First-principles data

Cr3Ir7 (C2/m), (11-2) surface, no spin; r2SCAN; work function 5.3 eV
tetragonal ZnBeO2 (I-42d, No. 122); HSE06; calculated least direct gap 4.61 eV; density 4.91 g/cm³; energy above competing phases 55 meV/atom